Be4LiBN4 [R-3m, rhombohedral]; r2SCAN; formation enthalpy: -1.05 eV/atom